DFT results

Au4Cu5Zn (C2/m, monoclinic) by PET-OMat-S (machine-learned potential) -> energy of formation -0.08 eV per atom